DFT results

Calculations on CaLaCo (space group #12) with r²SCAN+rVV10 yield an average Bader charge of Ca of 1.03 e, an average Bader charge of La of 0.32 e and an average Bader charge of Co of -1.27 e.